Within r2SCAN with spin–orbit coupling, Rh3PdPt4 [I4/mmm] is found to have a BH_max limit of 45 kJ/m³.